Calculated properties

Crystal & Symmetry & System & Theory & Remark & Result \\
\hline
calcium fluoride & Fm-3m, no. 225 & O-H pair (O_F–H_i), trigonal C_3v center, charge q = 0 & RPBE at r2SCAN's lattice & - & bond length H-O (at the defect) 0.968 Å; distance H···F (to the nearest acceptor that the defect's H faces) 2.304 Å \\
HfSiO4 & I41/amd & vacancy of Hf next to interstitial H, charge -1, C1 symmetry & RPBE at r2SCAN's lattice & further local modes may be missing & bond length H-O (at the defect) 0.984 Å; distance H···O (to the nearest acceptor that the defect's H faces) 2.061 Å; bond length O-O (at the defect) 1.500 Å \\
beta-gallium oxide & - & Fe-H pair (Fe_Ga–H_i), +1 charge state, 6-fold coordinated Ga site, Cs symmetry & PBEsol at r2SCAN's lattice & - & bond length H-O (at the defect) 1.115 Å; distance H···O (to the nearest acceptor that the defect's H faces) 1.334 Å \\
wurtzite zinc oxide & P63mc, no. 186 & H interstitial defect (H_i), trigonal C_3v center, charge q = +1 & DFT (r2SCAN) & - & bond length H-O (at the defect) 0.966 Å; net spin moment 0 μB \\